{"compound": "AlInCu2Ni2Ti2", "space_group": "P-4m2", "method": "r²SCAN", "average Bader volume of Ti [Å³]": 10.1, "average Bader volume of Ni [Å³]": 16.6, "average Bader volume of Cu [Å³]": 15.3, "average Bader volume of In [Å³]": 17.5, "average Bader volume of Al [Å³]": 7.6}
{"compound": "Mn2SrCs3Cl9", "space_group": "P-3m1", "method": "HSE", "calculated band-gap energy [eV]": 5.82}
{"compound": "AlZn4Ag5", "space_group": "P4/mmm", "method": "r²SCAN", "wavelength of the reflectance dip [nm]": 630, "reflectivity at the dip [%]": 59}
{"compound": "K2LiAgSe2", "space_group": "Ibam", "method": "r2SCAN+rVV10", "calculated band-gap energy [eV]": 1.83}